Calculated properties

According to RPBE ΔSCF on r²SCAN+rVV10 geometries, a C atom (bonded to 3 H and C; C-C 1.52 Å) of intact adsorbed ZnEt2 on Ru(0001) slab with an ordered (2×2) overlayer of O adatoms in threefold hcp positions (¼ monolayer) (surface concentration Γ = 0.57 nm⁻²) (remark: its lab check passed, but had no case like this; at best metastable, as a reacted form is lower) has a core-level C 1s binding energy (from the Fermi level, calibrated to one measured line) of 283.91 eV.
At the PBEsol ΔSCF on r²SCAN+rVV10 geometries level, a C atom (in C2H6Al; bonded to 3 H and C) of the adsorbed product of the step O-AlEt2* → O-AlHEt* + CH2=CH2 (earlier: AlEt3 monomer binds at O-H and loses Et as C2H6) on α-cristobalite SiO₂ (101) with silanol number α_OH = 4.9 nm⁻² (single silanols) (surface concentration Γ = 0.61 nm⁻²) (remark: its lab check passed, but had no case like this; the product may have lower forms) shows a core-level C 1s binding energy (from the vacuum level of the adsorbate-free surface, calibrated to one measured line) of 289.66 eV.
At the r²SCAN ΔSCF on r²SCAN+rVV10 geometries level, a C atom (bonded to 2 H, C and S) of intact adsorbed EtSH on bare amorphous Al2O3 (coverage 0.90 per nm²) (remark: its lab check passed, but had no case like this; one small patch, and a learned potential made the glass; at best metastable, as a reacted form is lower) shows a core-level C 1s binding energy (from the vacuum level of the adsorbate-free surface, calibrated to one measured line) of 291.85 eV.
At the PBEsol ΔSCF on r²SCAN+rVV10 geometries level, a C atom (bonded to 3 H and N; one of 6 alike) of intact adsorbed ZrCp(NMe2)3 on monoclinic ZrO₂(-111) hydroxylated to 4.5 bridged OH groups/nm² (surface concentration Γ = 0.75 nm⁻²) (remark: its lab check passed, but had no case like this; partly dissociated, with a bond stretched by over 18%; a bond of the surface opens) shows a core-level C 1s binding energy (from the vacuum level of the adsorbate-free surface, calibrated to one measured line) of 289.63 eV.
At the PBEsol ΔSCF on r²SCAN+rVV10 geometries level, a C atom (bonded to 3 H and C) of intact adsorbed acetic acid on hydroxylated monoclinic (-111) HfO₂ with surface densities of 2.3 × 10¹⁴ cm⁻² terminal OH, 2.3 × 10¹⁴ cm⁻² bridging OH and 2.3 × 10¹⁴ cm⁻² H₂O (surface concentration Γ = 0.76 nm⁻²) (remark: its lab check passed, but had no case like this; at best metastable, as a reacted form is lower) shows a core-level C 1s binding energy (from the vacuum level of the adsorbate-free surface, calibrated to one measured line) of 290.80 eV.
At the r²SCAN ΔSCF on r²SCAN+rVV10 geometries level, a C atom (in C8H18N2Ni; bonded to 3 H and C; C-C 1.50 Å) of the adsorbed product of the step Si-H* + Ni(iPr-amd)2 → Si-Ni(iPr-amd)* + HiPr-amd (iPr-amd = N,N'-diisopropylacetamidinato) on Si(100)-(2×1), with one H on each dimer atom (coverage 0.85 per nm²) (remark: its lab check passed, but had no case like this; the product may have lower forms) shows a core-level C 1s binding energy (from the vacuum level of the adsorbate-free surface, calibrated to one measured line) of 290.49 eV.
According to PBEsol ΔSCF on r²SCAN+rVV10 geometries, a C atom (in C4FeO4; bonded to O and Fe; one of 4 alike) of the adsorbed product of the step Fe(CO)5 → Fe(CO)4* + CO on β-Si₃N₄ (0001) with surface densities of 6.0 nm⁻² for NH₂ and 6.0 nm⁻² for NH (surface concentration Γ = 0.67 nm⁻²) (remark: its lab check passed, but had no case like this; the product may have lower forms; less sure, as electrons probably drifted into a level that the hole pulls down) has a core-level C 1s binding energy (from the vacuum level of the adsorbate-free surface, calibrated to one measured line) of 290.75 eV.
At the r²SCAN ΔSCF on r²SCAN+rVV10 geometries level, a C atom (bonded to 3 H and C; one of 2 alike) of intact adsorbed SiMe3(NEt2) on clean W(110) surface (surface concentration Γ = 0.88 nm⁻²) (remark: its lab check passed, but had no case like this; the hole is probably overscreened in this small cell; a charge-transfer final state, so the main line may lie higher) shows a core-level C 1s binding energy (from the Fermi level, calibrated to one measured line) of 285.48 eV.
At the r²SCAN ΔSCF on r²SCAN+rVV10 geometries level, a C atom (bonded to H, 2 C and Ir; one of 5 alike) of intact adsorbed (1,5-cyclooctadiene)(ethylcyclopentadienyl)iridium on clean Ir(111) surface (surface concentration Γ = 0.63 nm⁻²) (remark: its lab check passed, but had no case like this; partly dissociated, with a bond stretched by over 18%) shows a core-level C 1s binding energy (from the Fermi level, calibrated to one measured line) of 283.49 eV.
At the PBEsol ΔSCF on r²SCAN+rVV10 geometries level, a C atom (in C4H10AlO; bonded to 3 H and C; one of 2 alike) of the adsorbed product of the step O-H* + AlMe2(OiPr) → O-AlMe(OiPr)* + CH4 on hydroxylated wurtzite ZnO(10-10) with 3.0 on-top OH, 3.0 μ-OH and 3.0 H₂O per square nanometre (surface concentration Γ = 0.75 nm⁻²) (remark: its lab check passed, but had no case like this; the product may have lower forms) shows a core-level C 1s binding energy (from the vacuum level of the adsorbate-free surface, calibrated to one measured line) of 289.27 eV.